{"formula": "IrAl7", "sg": "Cmmm", "xc": "BEEF-vdW", "average volume per atom [Å³ per atom]": 15.3}